Computed values

- GaAuTe2 (P1): HSE06+D3(BJ) E_f -0.15 eV per atom